crystal & space group & system & theory & remark & ratio to the clean film's ballistic conductance (along the same crystal direction) \\
\hline
MoP & P$\bar{6}$m2 & unsupported 1.13-nm-thick nanosheet with (11$\bar{2}$0) faces, made, 7 atomic layers thick, top surface covered by an ordered chlorine overlayer at 5.6 atoms nm⁻², T = 300 K, current ∥ [1$\bar{1}$00] & PBEsol on rescaled r2SCAN geometries & not checked against measurements; functionals differ widely on its moments; the adsorbed atoms are so close that they probably repel and overlap; for the clean film: very sensitive to the Fermi level & 1.44 \\
Co & P63/mmc & free-standing 1.19 nm thick (0001) film, 6 atomic layers, with 9.6 Cl atoms/nm² adsorbed in an ordered layer on the top face, 300 K, current along [11-20] & PBEsol & not checked against measurements; the adsorbed atoms are so close that they probably repel and overlap; for the clean film: a lower magnetic state may have been missed & 0.800 \\
TaAs & I4$_1$md & unsupported 1.17-nm-thick nanosheet with (001) faces, made, 8 atomic planes, different top and bottom terminations (top: Ta), ordered array of 8.4 N adatoms per nm² on the upper surface, at 300 K, current flow in the poorer-conducting in-plane ⟨100⟩ direction & PBEsol on rescaled r2SCAN geometries & not checked against measurements; for the clean film: a lower magnetic state may have been missed & 0.910 \\